DFT results

Formula, Space group, Case, Method, Remark, Isotropic part of the zinc-67 hyperfine coupling [MHz], ⁶⁷Zn anisotropic hyperfine constant b (A∥ = a + 2b) [MHz]
rutile SnO2, P42/mnm, "Sb on Sn's site next to Zn on Sn's site, charge 0, spin 1/2, about Cs symmetry, nucleus: Zn with 6 O at 2.05 to 2.27 Å, part of the defect, 2.27 Å from the atom with the most spin", PBEsol on HSE06 geometries, the isotropic part lacks core polarization, -6.74, -0.08
wurtzite ZnO, -, "Zn-site Cu neighboring O-site S, charge +1, spin 1, about Cs symmetry, nucleus: Zn with 3 O at 1.94 to 1.95 Å and 1 S at 2.29 Å, 3.72 Å from the atom with the most spin, mean of 2 alike", r²SCAN on HSE06 geometries, another electronic state than HSE06's; the isotropic part lacks core polarization, -4.00, -0.53
alpha-Al2O3, R-3c, "Ca on Al's site next to Zn on Al's site, charge -1, spin 1/2, about C1 symmetry, nucleus: Zn with 5 O at 1.90 to 2.25 Å, part of the defect, 2.33 Å from the atom with the most spin", DD-PBE0 on HSE06 geometries, the isotropic part lacks core polarization, -18.9, -1.60
bixbyite In2O3, -, "O-site N neighboring In-site Zn, charge +1, spin 1/2, on the In site with 6 O at a mean 2.19 Å, about C1 symmetry, nucleus: Zn with 5 O at 2.02 to 2.15 Å, part of the defect, 2.34 Å from the atom with the most spin", DD-PBE0 on HSE06 geometries, the isotropic part lacks core polarization, -23.4, -1.96
InGaZnO4, "P2/m, monoclinic", "Ga-site Os, Ga and Zn ordered in rows, charge 0, spin 3/2, about Cs symmetry, nucleus: Zn with 4 O at 1.96 to 2.01 Å, 3.54 Å from the atom with the most spin, mean of 2 alike", DFT-HSE06, the isotropic part lacks core polarization, 3.49, 0.25